Simulation summary

According to DFT-PBE, monoclinic Ru-Ir-Ni compound Ru₂IrNi (space group P2/m) (external pressure of 5 GPa) has a near-Fermi-level density of states (DOS, window half-width ≈ 0.2 eV) of 1.262 states/eV per atom and a ⟨vF⟩ of 3.783 10⁵ m/s. At the DFT-r2SCAN level, tetragonal Fe-Co-Pd-Ni compound Fe₅Co₂PdNi₂ (space group P4/mmm) (external pressure of 6 GPa) shows a near-Fermi-level density of states (DOS, window half-width ≈ 0.2 eV) of 0.939 states/eV per atom, a DOS spin polarization near EF of -71.82 % and a maximum site-projected spin moment of 3.154 μB. According to WC, Au2In3Sb (space group R3m) has a near-Fermi-level density of states (DOS, window half-width ≈ 0.2 eV) of 0.374 states/eV per atom. At the DFT (LDA) level, tetragonal Rh-Cu-Al compound RhCuAl₄ (space group P4/mmm) (external pressure of 5 GPa) shows a near-Fermi-level density of states (DOS, window half-width ≈ 0.2 eV) of 0.452 states/eV per atom.